carbon at the Σ9 (221)[11̄0] symmetric tilt grain boundary in bcc molybdenum, lowest-energy interstitial site, one solute atom per 0.89 nm² by r2SCAN (remark: this method missed its lab check) -> segregation energy from an interstitial site in bulk Mo (negative if bound) -2.23 eV
wurtzite Al₀.₆₇Sc₀.₃₃N(0001) film sandwiched between two Al(111) electrodes under short-circuit boundary conditions, 8 cation planes thick, ordered alloy with zigzag chains of the rarer cation, fcc Al strained to fit the film, abrupt single-domain model, with 1/3 N removed and 1/3 O added for each outermost cation at its top interface, polarized toward the top interface by RPBE on r²SCAN+rVV10 geometries (remark: not checked against measurements; an electrode reconstructed; an electrode reconstructed in the reference capacitor; includes any change in the interface's reconstruction) -> energy change from the stoichiometric interface (relative to N2 and O2 at 0 K, uncorrected) -2.47 eV per N replaced
fcc Cu(001) capped by fcc Rh(001), listed from the bottom up, coherent, strained by up to 3.1%, close-packed rows parallel by r²SCAN + Landauer transport (remark: this method missed its lab check; an idealized interface) -> specific resistance 0.500 fΩ m², mean electron reflection probability (incident from the lower Cu) 20.8 %, mean electron reflection probability (incident from the upper Rh) 65.5 %, Landauer conductance per area 0.8620 ×10¹⁵ S/m²
CoSi [P213], Ta on Si's site by PBEsol (remark: not checked against measurements) -> formation energy relative to that of Ta's most stable site (extreme Co-rich limit, where a native defect costs no energy) 0.00 eV, formation energy relative to that of Ta's most stable site (extreme Si-rich limit, where a native defect costs no energy) 0.39 eV, formation energy relative to that of Ta's most stable site (chemical potentials midway between their two extremes) 0.00 eV
dehydrated amorphous SiO₂ surface exposing strained silicon atoms and bearing 1.4 free OH groups per square nanometer, C atom (bonded to N and 2 C; C-N 1.38 Å, C-C 1.40 Å) of intact adsorbed benzotriazole, adsorbed at a surface density of 0.69 × 10¹⁴ per cm² by r²SCAN+rVV10 (remark: one small patch, and a learned potential made the glass; the surface is metastable, as it has a lower form) -> height above the adsorbate-free surface's top heavy atom 0.9 Å
AlMe2Cl adsorbed on AlN(0001), with NH2 on three in four of the top Al atoms and NH3 on the rest, adsorbed as the whole molecule, 1.00 per square nanometre by RPA@PBEsol//r²SCAN+rVV10 (remark: not checked against measurements; the slab has an unscreened polarization field; counts from the monomer, though the vapour can be largely dimers) -> adsorption energy (negative if bound) -1.14 eV
clean (0001) face of Al₂O₃ in the alpha phase, surface Al atom (bonded to 3 O, and to Cl of the adsorbate; 0.3 Å above the adsorbate-free surface's top heavy atom) beside reacted SiCl4 (split into Cl3Si (on Al and O) and Cl (on Al)), adsorbed at a surface density of 0.73 × 10¹⁴ per cm² by r²SCAN+rVV10 (remark: other products may be lower) -> shortest bond length Al-O 1.70 Å, longest bond length Al-O 1.72 Å, bond length Al-Cl (to the adsorbate) 2.41 Å
amorphous InGaZnO₄, O vacancy (charge +2) by r2SCAN (remark: not checked against measurements; a learned potential made the glass; without the cell's charged background, about 0.2 eV higher per unit of positive charge; with the core hole its sign may differ; some sites include a lasting rearrangement of the glass) -> initial-state O 1s binding-energy shift (averaged over the O within 4 Å of the defect, relative to the same atoms without it, mean over 64 sites) 0.19 eV, initial-state O 1s binding-energy shift (averaged over the O within 4 Å of the defect, relative to the same atoms without it, lowest of 64 sites) -0.18 eV, initial-state O 1s binding-energy shift (averaged over the O within 4 Å of the defect, relative to the same atoms without it, highest of 64 sites) 0.44 eV
single gas-phase pair of neutral Si and Nb atoms, most stable electronic state found by scalar-relativistic r²SCAN -> highest occupied orbital energy (1.8 Å apart) -4.38 eV, highest occupied orbital energy (2 Å apart) -4.56 eV
C adatom on Ru(101̄5) precovered with 8.9 CO per nm², periodic surface cell of 1.35 square nanometres by rev-vdW-DF2 (remark: the search may have missed a lower arrangement of the layer) -> shortest bond from adsorbate C to surface Ru 1.98 Å
the gas-phase dissociative electron attachment e⁻ + SnCl(OH)3 → Sn(OH)3 + Cl⁻ by CCSD(T)//ωB97X-D3(BJ) (remark: not checked against measurements) -> thermochemical threshold energy at 0 K 0.27 eV
scission of chemisorbed SiHCl₃ into adsorbed SiHCl₂ and adsorbed Cl on CsCl-type RuSi(110) with Ru/Si termination by harmonic transition-state theory on r²SCAN+rVV10//rev-vdW-DF2 (remark: the same calculation in rev-vdW-DF2 missed its lab check on barriers; it probably has a faster way to split; DFT didn't follow the whole path) -> log10 of the forward rate constant in s⁻¹ (200 °C) 5.0, log10 of the forward rate constant in s⁻¹ (300 °C) 6.3, log10 of the forward rate constant in s⁻¹ (400 °C) 7.2, log10 of the backward rate constant in s⁻¹ (300 °C, per site at unit coverages) -2.7, log10 of the reaction probability per collision from the gas (300 °C) -5.5
NHN(ads) → N₂(ads) + H(ads) on ε-TaN(101̄1) (N termination) by rev-vdW-DF2 (remark: not checked against measurements) -> reaction energy (each species adsorbed separately) -0.34 eV
gaseous C2F3Cl, name: chlorotrifluoroethylene by B2GP-PLYP-D3(BJ)//ωB97X-D3(BJ) -> vertical ionization energy 10.05 eV, adiabatic ionization energy 9.58 eV, adiabatic electron affinity 0.23 eV
gas-phase dissociative ionization e⁻ + VCl3(NHMe) → VCl3 + NHMe⁺ (rearranged) + 2 e⁻ by PBE0-D3(BJ)//ωB97X-D3(BJ) (remark: not checked against measurements) -> thermochemical threshold energy at 0 K 8.87 eV
dimerized Si(100) (2×1) with a monolayer of H, one on each dimer atom, C atom (in CH3; bonded to 3 H, and to Si of the surface) of reacted GaMe3 (split into C2H6Ga (on Si) and CH3 (on Si)), adsorbed at a surface density of 0.85 × 10¹⁴ per cm² by r²SCAN+rVV10 (remark: other products may be lower) -> shortest bond length C-H 1.09 Å, longest bond length C-H 1.10 Å, bond length C-Si (to the surface) 1.89 Å, height above the adsorbate-free surface's top heavy atom 1.8 Å
gaseous aluminium trifluoride (AlF3), F atom (bonded to Al; one of 3 alike), free molecule by HSE06 ΔSCF on r²SCAN+rVV10 geometries (remark: its lab check passed, but lacked some of these elements) -> core-level F 1s binding energy (from the vacuum level, calibrated to one measured line) 693.10 eV, core-level F 1s binding-energy shift (relative to F bonded to H in gaseous HF) -1.21 eV
amorphous phase of In-Ga-Zn-O with 4:1:1 cation stoichiometry, Ga atom (neighbours O at 1.83, 1.83, 1.84 and 1.92 Å; nearest metal In at 2.93 Å), pristine, quenched model 4 by HSE06 ΔSCF on r²SCAN geometries (remark: not checked against measurements; a learned potential made the glass) -> core-level Ga 2p binding-energy shift (relative to its element's mean in the defect-free film) 0.17 eV
gallium zinc oxide (amorphous, 2 Ga per 1 Zn), Zn atom (bonded to 4 O; 3.34 Å from the defect) at an O vacancy holding one H (charge +1; as H on metal; the missing O was bonded to 3 Ga; nearest metals Ga at 1.9 Å, Ga at 2.4 Å, Ga at 2.6 Å, Ga at 3.0 Å and Zn at 3.3 Å) by r2SCAN (remark: such values missed their lab check; a learned potential made the glass; includes a lasting rearrangement of the glass) -> quadrupole coupling C_Q of ⁶⁷Zn -23.5 MHz, field-gradient asymmetry η 0.81
single Pd adatom on the Pd(111) surface by PBEsol (remark: the same calculation in r2SCAN+rVV10 missed its lab check on metal adatoms) -> adsorption energy from the free atom (negative if bound) -3.278 eV
single gas-phase pair of neutral Fe and Rh atoms, lowest-energy spin-unrestricted solution found by scalar-relativistic ωB97M-V (remark: unlike r2SCAN's) -> net number of unpaired spins (0.9 Å apart) 1, net number of unpaired spins (1.4 Å apart) 1
gas-phase reaction GaCl2Br → GaCl2 + Br by a collision-limit estimate on CCSD(T)//PBE0-D3(BJ) (remark: not checked against measurements) -> log10 of an upper bound on the high-pressure rate constant in s⁻¹ (200 °C) -21.9, log10 of an upper bound on the high-pressure rate constant in s⁻¹ (300 °C) -15.2, log10 of an upper bound on the high-pressure rate constant in s⁻¹ (400 °C) -10.5
antipolar orthorhombic ZrO₂ (space group Pbca) in which yttrium and cerium substitute for 6.25% and 3.12% of the cations, respectively, and 1.56% of the oxygen sites are left empty to compensate, zero stress, one Zr₂₉Y₂CeO₆₃ special quasirandom structure (SQS) by r²SCAN+rVV10 (remark: not checked against measurements) -> computed band gap (counting any defect levels) 2.37 eV
β-Si₃N₄, Ti atom occupying a Si lattice site, charge 0, atom: N with 3 Si at 1.75 Å, 3.0 Å from the defect by r²SCAN ΔSCF (remark: such values missed their lab check) -> core-level N 1s binding-energy shift (relative to the same site in the perfect crystal) 0.16 eV, core-level N 1s binding-energy shift (relative to the mean over N's sites in the perfect crystal) 0.26 eV, initial-state part of the N 1s shift (relative to the same site in the perfect crystal) 0.25 eV, final-state (screening) part of the N 1s shift (relative to the same site in the perfect crystal) -0.09 eV
gas-phase protolysis Ru(C2H5)Cp(CO)2 + HN(CH3)2 → Ru(N(CH3)2)Cp(CO)2 + C2H6 by transition-state theory with Eckart tunneling on r²SCAN-D4//ωB97X-D3(BJ) (remark: the same calculation in ωB97M-V missed its lab check on rates) -> log10 of the rate constant in cm³ molecule⁻¹ s⁻¹ (100 °C, high-pressure limit) -41.9, log10 of the rate constant in cm³ molecule⁻¹ s⁻¹ (200 °C, high-pressure limit) -36.5, log10 of the rate constant in cm³ molecule⁻¹ s⁻¹ (300 °C, high-pressure limit) -32.7, log10 of the rate constant in cm³ molecule⁻¹ s⁻¹ (400 °C, high-pressure limit) -30.1
amorphous Ta₂O₅ with 4.7 OH/nm², tetrakis(dimethylamido)hafnium adsorbed on a full inhibitor layer of acetylacetone (enol) (bound by Hacac + OH* → C5H7O2* + H2O; 3.1 per nm²), 1.27 nm² surface unit cell, gas-phase pressure of 10 Pa by transition-state theory on optB88-vdW//r²SCAN+rVV10 (remark: not checked against measurements; one patch of a glass that a learned potential made; the slab has a lower form; with estimated vibrations) -> log10 of the equilibrium fractional coverage by the intact molecule, ignoring reactions (250 °C) -5.3
gas-phase dissociative electron attachment e⁻ + AcOEt → CH3CHOC(O)CH3⁻ + H, parent molecule: ethyl acetate by PBE0-D3(BJ)//ωB97X-D3(BJ) (remark: not checked against measurements) -> thermochemical threshold energy at 0 K 3.69 eV
P63mc 4H-SiC with 2.78% P occupancy of the Si sublattice (1.3×10²¹ cm⁻³), periodic array of neutral dopants, site beside 4 C (quasi-cubic), at the undoped r2SCAN lattice, a competing form, moved to the site beside 4 C (hexagonal), site symmetry 3m by r2SCAN (remark: not checked against measurements) -> energy relative to the preferred form with site symmetry 3m 0.05 eV, mean nearest-neighbor distance of P 1.830 Å, shortest nearest-neighbor distance of P 1.828 Å, longest nearest-neighbor distance of P 1.836 Å, displacement of P from the lattice site 0.01 Å
elementary step CH₃N(C)CH₂C* → CH₃NC* + CH₂C* on CoAl(110) with mixed Al/Co termination by rev-vdW-DF2 (remark: this method missed its lab check) -> activation barrier from the adsorbed reactant 1.04 eV
polar orthorhombic (Pca21) Hf₀.₅Zr₀.₅O₂ with Si on 6.25% of the cation sites, Hf₁₅Zr₁₅Si₂O₆₄ SQS (one configuration), (111) film strained biaxially by -2%, collective polarization reversal with role reversal of polar and spacer layers by PBEsol (remark: not checked against measurements) -> switching barrier 14.2 meV per formula unit, energy of the reversed state relative to the start, with the dopants left in place -0.7 meV per formula unit, spontaneous polarization (half the charge switched along c) 42.5 μC/cm²
InAs [F4̄3m, cubic], (110) APB, hole-doped to 2×10²⁰ free carriers/cm³, after lateral sliding from ideal registry by LDA on r²SCAN geometries (remark: not checked against measurements) -> fault energy 351 mJ/m²
gas-phase electron-impact dissociative ionization Si(CF₃) + e⁻ → CF₃⁺ + Si + 2e⁻ by PBE0-D3(BJ)//ωB97X-D3(BJ) (remark: not checked against measurements) -> thermochemical threshold energy at 0 K 11.80 eV